{"formula": "beryllium cadmium mercury selenide Be2CdHgSe4", "sg": "I-42m, No. 121", "xc": "mTASK", "CBM effective mass [m0]": 0.21}
{"formula": "Y2Ga2Ge2N", "sg": "I4/mmm, No. 139", "case": "on the lattice of Y2Sc2Ge2N", "xc": "r2SCAN", "mean nearest-neighbour distance [angstrom]": 2.426, "mean distance d_avg of the 2 nearest atoms from the Ga site [angstrom]": 2.152}
{"formula": "C5H6N2O5", "sg": "P-1, No. 2", "xc": "r2SCAN+D3(BJ)", "hole effective mass (harmonic mean over directions) [m0]": 2.209}
{"formula": "γ-trisilicon tetranitride", "case": "-1.5% biaxial strain in the (111) plane", "experiment": "unstrained Si3N4 (amorphous): refractive index = 2 (at 1060 nm, 298 K)", "xc": "TM", "strong-absorption onset (α = 10 μm⁻¹) [eV]": 5.992, "power reflection coefficient at 589 nm [%]": 15.70, "n(589 nm)": 2.312, "k (589 nm)": 0.000, "n(193 nm)": 2.974, "k (193 nm)": 0.294}